Compound  Case  Functional  Remark  Result
Si(110) with an on-top H monolayer (one per top Si) plus an additional 0.8 HCl per nm²  recoil ejection of H from the surface, kick along the outward normal to the H atom, which has 1 H-Si bond to the surface and is outermost, 1.25 nm² cell at 0 K  PBEsol on r2SCAN geometries  the same calculation in r2SCAN missed its lab check on differences between elements' cohesive energies  unrelaxed removal energy of neutral H (all atoms fixed) 3.65 eV
amorphous In-Ga oxide (In:Ga = 1:5)  Ga atom (bonded to 5 O; to 4 O without the defect; 3.97 Å from the defect) at interstitial H (charge -1; as a hydroxyl; nearest metals Ga at 2.2 Å, In at 2.6 Å, Ga at 2.8 Å, Ga at 2.8 Å and Ga at 3.1 Å)  DFT (r2SCAN)  not checked against measurements; a learned potential made the glass; metals trap two of the electrons, and in HSE06 such forms are almost never as stable as charge +1; includes a lasting rearrangement of the glass; without the cell's charged background, about 0.2 eV higher per unit of positive charge; with the core hole its sign may differ  ΔE_B(Ga 1s, initial state) with respect to the pristine-film Ga average -0.73 eV; initial-state Ga 1s core-level binding energy shift relative to the same atom in the defect-free structure -0.71 eV
adsorbate-free rutile GeO2(110)  etch step *Ge + *OH + HCl(g) → *Ge-Cl + H2O(g) (HCl turning OH into H2O; once the site has reacted with 1 HCl), 1.07 nm² cell  RPBE//r2SCAN+rVV10  not checked against measurements; a better way to the gas may need less; sensitive to the slab's thickness  overall reaction barrier, taken as the greatest climb from any state to a later one on the energy profile including desorption 1.27 eV
Ni(CH2CHCH2)2/Ni2Al3(10-11) (Al-terminated)  -  rev-vdW-DF2  this method missed its lab check; some starts fell apart, so it may be short-lived  energy of adsorption (negative = exothermic) -3.34 eV; energy of formation from Ni(s), CH4(g) and H2(g) 3.98 eV